methylated amorphous SiO2 (a model of SiOCH), with 2.8 Si-CH3 and 1.4 OH per nm², reaction O-H* + Si(OH)(OtBu)3 → O-Si(OtBu)3* + H2O (Si(OH)(OtBu)3 = tris(tert-butoxy)(hydroxy)silane), 1.45 nm² cell, gas at 10 Pa by transition-state theory on optB88-vdW//r2SCAN+rVV10 (remark: r2SCAN+rVV10 missed its lab check on sticking probabilities; one patch of a glass that a learned potential made; the slab may have a lower form; with estimated vibrations) => log10 of the rate constant of the reaction from the adsorbed state in s⁻¹ (250 °C) -3.2